DFT results

[rev-vdW-DF2] ZrSeHI, atomically thin sheet, bilayer, one layer rotated by 180°, Se directly above I (remark: doubtful): EA = 2.91 eV
[r2SCAN+D3(BJ)] lutetium oxybromide (LuOBr), atomically thin sheet: EA = 3.19 eV
[rev-vdW-DF2] Po2Bi2S, atomically thin sheet: EA = 4.47 eV
[rVV10] Mg2Ga2S5, atomically thin sheet, bilayer, one layer rotated by 180°, S directly above S: EA = 4.61 eV
[MS2] GeSb2Se4, atomically thin sheet (remark: doubtful): EA = 5.48 eV
[sX-LDA] Te2As2S, atomically thin sheet: EA = 4.19 eV
[HSE06+D3] Te2Se, atomically thin sheet, bilayer, one layer rotated by 180°, Te directly above Se (remark: doubtful): EA = 5.30 eV
[rev-vdW-DF2] Ga2TeSe, atomically thin sheet, 180°-twisted bilayer with Se in the hollow position (remark: doubtful): EA = 4.20 eV